{"compound": "a free-standing (110) film of 6 cation layers cut from tetragonal (P42/nmc) ZrO2", "system": "indexed on a 3.6 × 3.6 × 5.2 Å cell, with 1 HCl taken up on each face per 26 Å² cell", "method": "LDA on r2SCAN+rVV10 geometries", "remark": "not checked against measurements; the film left that phase as it relaxed, and what it became depends on the search", "surface excess energy per unit area relative to the parent crystal and gaseous HCl at 0 K, averaged over both sides [J/m^2]": 0.238, "formation energy relative to monoclinic P21/c bulk and gas-phase HCl at 0 K [meV per cation]": 120.2, "energy of adsorption on the initially bare film, per HCl (negative when energetically favoured) [eV]": -3.161}
{"compound": "a free-standing (001) film of 2 cation layers cut from tetragonal (P42/nmc) Hf0.5Zr0.5O2", "system": "indexed on a 3.6 × 3.6 × 5.2 Å cell, Hf and Zr in alternate planes, bare, held to its symmetry", "method": "r2SCAN+rVV10", "remark": "not checked against measurements; keeps its phase only while its symmetry is held", "γ_surf (mean of both faces) [J/m^2]": 1.56, "total energy relative to the bulk m-phase (P21/c) [meV per cation]": 1346.8, "magnitude of the vacuum-level offset between the two faces [eV]": 0.00}
{"compound": "silicon (Si)", "system": "interstitial iron (Feᵢ), charge +1, spin 3/2, about C3v symmetry, nucleus: Si with 4 Si at 2.35 to 2.39 Å and 1 Fe at 2.78 Å, 2.78 Å from the atom with the most spin, mean of 3 alike", "method": "HSE06", "remark": "the isotropic part lacks core polarization", "Fermi-contact hyperfine coupling a for silicon-29 [MHz]": -4.22, "anisotropic ²⁹Si hyperfine constant b (A∥ = a + 2b) [MHz]": 0.73}
{"compound": "Te on P's site in free-standing monolayer phosphorene", "method": "r2SCAN+rVV10", "remark": "not checked against measurements", "formation energy when neutral (from solid Te and black P) [eV]": 1.35, "formation energy when neutral (with P from the monolayer itself and the rest from the elements) [eV]": 1.44}
{"compound": "unsupported (111) nanosheet of 5 cation layers taken from the cubic P4̄3m polymorph of HfO₂", "system": "at -4.5% biaxial strain, bare, held to its symmetry", "method": "r2SCAN+rVV10", "remark": "the same calculation in HSE06 missed its lab check; keeps its phase only while its symmetry is held; the k-mesh can miss a band edge", "bulk-based ionization potential (IP) of the positive polar face [eV]": 7.91, "ionization energy from the bulk VBM at the negative polar surface [eV]": 7.54}
{"compound": "tetragonal (P42/nmc) Hf₀.₅Zr₀.₅O₂:Ca with Ca at a cation-site fraction of 3.12% and compensating V_O at an O-site fraction of 1.56%", "system": "epitaxially strained to the (111) plane of the polar phase at -3% biaxial strain, in its own lowest-energy orientation, single Zr₁₆Hf₁₅CaO₆₃ SQS", "method": "r²SCAN", "remark": "not checked against measurements; the tetragonal cell is distorted, and is tetragonal only on average", "direction-averaged optical permittivity": 4.68}
{"compound": "a-Al₂O₃ with a surface OH coverage of 7.2 per nm²", "system": "reaction Mo(PhEt)2 → Mo(PhEt)* + PhEt (Mo(PhEt)2 = bis(ethylbenzene)molybdenum), A = 2.22 nm² per cell", "method": "r2SCAN+rVV10", "remark": "not checked against measurements; one patch of a glass that a learned potential made; other bonds change too; the slab has a lower form", "reaction energy with the products still adsorbed, referenced to the separated reactants [eV]": 0.69, "ΔE_r for non-interacting reactants going to non-interacting products [eV]": 1.36, "product desorption energy [eV]": 0.67}
{"compound": "dissociation of Ta(NH₃)Cl₄* into Ta(NH₂)Cl₄* and H* on N-terminated ε-TaN(101̄1)", "method": "harmonic transition-state theory on rev-vdW-DF2", "remark": "this method missed its lab check on barriers; a bond is so stretched that an adsorbate may be little more than its pieces", "log10 of the backward rate constant in site⁻¹ s⁻¹ at 300 °C and unit coverages": -4.7}
{"compound": "the gas-phase reaction ZnMe(NHEt) → ZnMe(NH2) + C2H4", "method": "transition-state theory on ωB97M-V//PBE0-D3(BJ)", "remark": "not checked against measurements", "log10 of the high-pressure-limit rate constant in s⁻¹ at 200 °C": -16.3, "log10 of the high-pressure-limit rate constant in s⁻¹ at 300 °C": -11.1, "log10 of the high-pressure-limit rate constant in s⁻¹ at 400 °C": -7.4}
{"compound": "amorphous SiOC (9 at.% C, no H, modeled as Si₄₂C₁₀O₆₄)", "system": "reaction Si-O + NH3 → Si-NH2 + H-O of one molecule with one Si-O bond, single reaction site chosen for low E_TS and low E_product, 1.68 Å bond, first shell of attacked Si: 3 O and 1 C, of leaving O: 2 Si, θ(Si–O–Si) = 125°", "method": "PBE0-D3(BJ) on r2SCAN+rVV10 geometries", "remark": "barely checked against measurements; the glass is a bond-switching model; probably about 0.2 eV too low, to judge by coupled cluster on molecules", "TS energy (relative to the isolated molecule and bare glass) [eV]": -0.41, "reaction barrier measured from the molecule's most stable state beside the bond [eV]": 0.47}
{"compound": "ruthenium metal (Ru)", "space_group": "P6₃/mmc, No. 194", "system": "(101̄0) surface plane, terrace terminated by a closely spaced double layer, without reconstruction", "method": "PBEsol", "remark": "not checked against measurements", "γ_surf [J/m^2]": 3.40}
{"compound": "a Ge dangling bond (backed by two Ge and one O) near the interface of Al2O3 on Ge(001)", "system": "0.3 Å into the Ge from interface 2, the lower (001) face of Ge against Al2O3, total charge 0, reaction: Ge• + HF → Ge-F + H", "method": "r²SCAN", "remark": "one path at one site in one model; the released atom ends up bonded, not free; the start was held apart, and is no minimum; a doubtful saddle; no saddle lies above both ends; only H's modes are counted; not checked against measurements", "ZPE(TS) − ZPE(initial state), H isotope [eV]": 0.000, "ZPE(TS) − ZPE(initial state), D isotope [eV]": 0.000, "ΔE_ZPE,rev (H) [eV]": -0.036, "ZPE(transition state) − ZPE(final state) for deuterium [eV]": -0.026, "ZPE(final state) − ZPE(initial state), H isotope [eV]": 0.036, "zero-point energy contribution to ΔE of reaction, with deuterium [eV]": 0.026}